## CrMoWC$_{3}$(11$\bar{2}$0) [P3m1], 8.5-Å-thick slab
HSEsol results
remark: doubtful: it includes the strain energy of another functional's geometry
specific surface energy: 4.0 J/m2

## Rh$_{2}$IrTi$_{3}$ [P4/mmm]
r2SCAN meta-GGA results
formation enthalpy: -0.8 eV/atom

## FePdCl$_{4}$ [I$\bar{4}$], Fe$_\text{Pd}^{0}$, periodic cell with 24 atoms
r2SCAN meta-GGA results
avg. 1NN radial relaxation around the defect (+ outward, − inward): -0.027 Å
largest displacement of a host atom: 0.131 Å

## α-SrCN$_{2}$, Ba$_\text{Sr}$, on 1 of 8 sublattice sites
DFT (PBEsol) results
computed largest eigenvalue gap in the neighborhood of the Fermi level: 3.482 eV
computed E$_{gap}$ (HOMO-LUMO): 3.482 eV